First-principles data

According to r2SCAN+rVV10, the (110) surface of tetragonal CrB (I41/amd) (4.1 Å film) (remark: doubtful: it includes the strain energy of another functional's geometry) has a surface energy σ of 3.34 J m⁻². At the WC level, the (110) AlGaNi₂ surface (Fm3̄m, no. 225) (8.1 Å film) (remark: doubtful: it includes the strain energy of another functional's geometry) shows a surface energy σ of 1.65 J m⁻². According to DFT-PBE, the (110) AlCu₂Ti surface (P4mm, no. 99) (6.2 Å film) has a surface energy σ of 1.54 J m⁻². According to revPBE, the (010) Ta₂O₅ surface (Pmmn, no. 59) (6.6 Å film) (remark: doubtful: it includes the strain energy of another functional's geometry) has a surface energy σ of 0.54 J m⁻². At the DFT-PBE level, the (110) ScGe surface (Cmcm, no. 63) (11.1 Å film) (remark: doubtful: it includes the strain energy of another functional's geometry) shows a surface energy σ of 1.61 J m⁻². At the PET-MAD-S 1.6 (machine-learned potential) level, the (11-20) surface of RbLaS2 (R-3m) (8.5 Å film) shows a surface energy σ of 0.67 J m⁻². According to PET-MAD-S 1.6 (machine-learned potential), the (100) Ga₃As₂Sb surface (I4̄m2, no. 119) (8.2 Å film) has a surface energy σ of 0.61 J m⁻². At the DFT-PBE level, the (112̄0) BiAl₄As₂Sb surface (R3m, no. 160) (6.4 Å film) shows a surface energy σ of 0.53 J m⁻². At the DFT-PBE level, the (112̄0) VTaN₂ surface (P6̄m2, no. 187) (8.6 Å film) shows a surface energy σ of 2.92 J m⁻². According to PET-OMAD-S (machine-learned potential), the (110) Ru₂TiTa surface (P4/mmm, no. 123) (8.8 Å film) has a surface energy σ of 2.38 J m⁻². At the PET-OMat-S (machine-learned potential) level, the (110) Heusler AlRu₂Ta surface (Fm3̄m, no. 225) (6.5 Å film) shows a surface energy σ of 2.63 J m⁻². According to DFT-PBEsol, the (112̄0) 2H-ZnS surface (7.7 Å film) (remark: doubtful: it includes the strain energy of another functional's geometry) has a surface energy σ of 0.46 J m⁻².